First-principles data

wurtzite AlN, N_Al center, total magnetic moment 0 μB for q = +2 and 1 μB for q = +1 by HSE06 + one-dimensional multiphonon theory (remark: a lower electronic state was found; the carrier changes its orbital on the way; such values missed their lab check badly, and real capture can be far faster) → σp (direct multiphonon, 300 K, q = +1) 3.5e-18 cm², σp (direct multiphonon, 150 K, q = +1) 4.2e-19 cm², σp (direct multiphonon, 450 K, q = +1) 9.3e-18 cm², hole capture coefficient Cp at 300 K by direct multiphonon capture, initial charge state +1 3.2e-11 cm³/s, activation energy of the hole capture cross section near 300 K for charge state +1 0.07 eV
diamond cubic Si [Fd-3m], Cu_i center, total magnetic moment 0 μB for q = +1 and 1 μB for q = 0 by HSE06 + one-dimensional multiphonon theory (remark: depends on the cell's size; other routes probably dominate; such values missed their lab check badly, and real capture can be far faster) → direct nonradiative multiphonon electron capture cross section at T = 300 K, initial charge state +1 4.1e-15 cm², direct nonradiative multiphonon electron capture cross section at T = 150 K, initial charge state +1 5.2e-15 cm², direct nonradiative multiphonon electron capture cross section at T = 450 K, initial charge state +1 4.1e-15 cm², electron trapping coefficient at 300 K via direct multiphonon emission, trap charge state +1 prior to capture 8.4e-08 cm³/s, local Arrhenius activation energy of the electron-capture cross-section σn at about 300 K, trap charge +1 before capture 0.00 eV
monoclinic Ga2O3, W_Ga center, Ga site with 6 O ligands, mean bond length 2.00 Å, net spin moment 1 μB when the charge is +2 and 2 μB when it is +1 by HISS + one-dimensional multiphonon theory with HSE06 coupling (remark: the carrier changes its orbital on the way; from an extrapolated curve; other routes probably dominate; such values missed their lab check badly, and real capture can be far faster) → direct nonradiative multiphonon electron capture cross section at T = 300 K, initial charge state +2 7.5e-17 cm²
wurtzite GaN [P63mc], F_N center, total magnetic moment 1 μB for q = +1 and 0 μB for q = 0 by HISS + one-dimensional multiphonon theory with HSE06 coupling (remark: one charge is never the lowest (negative U); such values missed their lab check badly, and real capture can be far faster) → σp (direct multiphonon, 300 K, q = 0) 6.7e-22 cm²
c-In2O3, Cu_In center, In sublattice position coordinated by 6 O atoms, mean separation 2.19 Å, total spin magnetization 2 μB (charge state 0), 1 μB (charge state -1), metastable state of the 0 defect by DD-r²SCAN + one-dimensional multiphonon theory with HSE06 coupling (remark: the host also self-traps holes; from an extrapolated curve; other routes probably dominate; near or past the s-wave limit, so it only shows fast capture; such values missed their lab check badly, and real capture can be far faster) → σp (direct multiphonon, 300 K, q = -1) 9.4e-17 cm²
monoclinic HfO2 [P21/c], Li on Hf's site, net spin 1 μB at charge -2 and 0 μB at charge -3 by HSE06 + one-dimensional multiphonon theory (remark: one charge is never the lowest (negative U); the host also self-traps holes; from an extrapolated curve; near or past the s-wave limit, so it only shows fast capture; such values missed their lab check badly, and real capture can be far faster) → σp (direct multiphonon, 300 K, q = -3) 3.1e-12 cm², σp (direct multiphonon, 150 K, q = -3) 6.3e-12 cm², σp (direct multiphonon, 450 K, q = -3) 2e-12 cm², hole capture coefficient Cp at 300 K by direct multiphonon capture, initial charge state -3 2.1e-05 cm³/s, activation energy of the hole capture cross section near 300 K for charge state -3 -0.03 eV
beta-Si3N4 [P63/m], Zn_Si center, total magnetic moment 1 μB for q = +1 and 2 μB for q = 0 by HISS + one-dimensional multiphonon theory with HSE06 coupling (remark: the spin is unsure; a lower electronic state was found; one vibration describes it poorly; the carrier changes its orbital on the way; other routes probably dominate; such values missed their lab check badly, and real capture can be far faster) → direct nonradiative multiphonon electron capture cross section at T = 300 K, initial charge state +1 1.8e-20 cm²
4H-SiC, Ni_Si center, hexagonal Si site, spin moment 2 μB in charge state 0 and 3 μB in charge state -1 by r²SCAN + one-dimensional multiphonon theory with HSE06 coupling (remark: from an extrapolated curve; other routes probably dominate; such values missed their lab check badly, and real capture can be far faster) → σp (direct multiphonon, 300 K, q = -1) 4.4e-15 cm²
ZrHfO4 [Pc], Pt_Hf center, total magnetic moment 1 μB for q = -3 and 0 μB for q = -4 by HSE06 + one-dimensional multiphonon theory (remark: it has rearranged away from the named sites; one charge is never the lowest (negative U); one vibration describes it poorly; the repulsion is overstated; such values missed their lab check badly, and real capture can be far faster) → direct nonradiative multiphonon electron capture cross section at T = 300 K, initial charge state -3 2.3e-20 cm², direct nonradiative multiphonon electron capture cross section at T = 150 K, initial charge state -3 8.4e-22 cm², direct nonradiative multiphonon electron capture cross section at T = 450 K, initial charge state -3 1.1e-19 cm², electron trapping coefficient at 300 K via direct multiphonon emission, trap charge state -3 prior to capture 2e-13 cm³/s, local Arrhenius activation energy of the electron-capture cross-section σn at about 300 K, trap charge -3 before capture 0.11 eV
sinoite (Si2N2O), Va_O center, total magnetic moment 1 μB for q = -1 and 0 μB for q = -2 by HISS + one-dimensional multiphonon theory with HSE06 coupling (remark: a lower electronic state was found; depends on where the coupling is taken; such values missed their lab check badly, and real capture can be far faster) → direct nonradiative multiphonon electron capture cross section at T = 300 K, initial charge state -1 4e-22 cm²
ZnGaInO4 [P2/m], Hg_Ga center, ordered cation arrangement, net magnetization 1 μB (q = 0), 0 μB (q = -1) by HISS + one-dimensional multiphonon theory with HSE06 coupling (remark: other routes probably dominate; such values missed their lab check badly, and real capture can be far faster) → σp (direct multiphonon, 300 K, q = -1) 4.2e-18 cm²
zinc-blende InP [F-43m], Ga on P's site, net spin 3 μB at charge +1 and 2 μB at charge 0 by HISS + one-dimensional multiphonon theory with HSE06 coupling (remark: the same atoms are lower as another defect; the spin is unsure; from an extrapolated curve; other routes probably dominate; such values missed their lab check badly, and real capture can be far faster) → direct nonradiative multiphonon electron capture cross section at T = 300 K, initial charge state +1 9.5e-22 cm²
monoclinic ZrO2, Re_Zr center, total magnetic moment 2 μB for q = +1 and 3 μB for q = 0 by DD-r²SCAN + one-dimensional multiphonon theory with HSE06 coupling (remark: a lower electronic state was found; from an extrapolated curve; other routes probably dominate; near or past the s-wave limit, so it only shows fast capture; depends on where the coupling is taken; such values missed their lab check badly, and real capture can be far faster) → direct nonradiative multiphonon electron capture cross section at T = 300 K, initial charge state +1 1.2e-16 cm²
alpha-quartz SiO2 [P3221], Va_O–S_O complex, total magnetic moment 0 μB for q = 0 and 1 μB for q = -1 by r²SCAN + one-dimensional multiphonon theory with HSE06 coupling (remark: the same atoms are lower as another defect; from an extrapolated curve; other routes probably dominate; such values missed their lab check badly, and real capture can be far faster) → direct nonradiative multiphonon electron capture cross section at T = 300 K, initial charge state 0 2.5e-23 cm²
alpha-Ge, Rh_Ge center, total magnetic moment 0 μB for q = +1 and 1 μB for q = 0 by DD-r²SCAN + one-dimensional multiphonon theory with HSE06 coupling (remark: the carrier changes its orbital on the way; from an extrapolated curve; such values missed their lab check badly, and real capture can be far faster) → σp (direct multiphonon, 300 K, q = 0) 2e-15 cm²
zinc blende SiGe, Hg_Si center, chemically ordered alloy, total spin moment of 1 μ_B in the -1 charge state and 0 μ_B in the -2 charge state by r²SCAN + one-dimensional multiphonon theory with HSE06 coupling (remark: the carrier changes its orbital on the way; less sure for a partly filled level; a real capture probably passes through an excited state; other routes probably dominate; such values missed their lab check badly, and real capture can be far faster) → direct nonradiative multiphonon electron capture cross section at T = 300 K, initial charge state -1 2e-20 cm²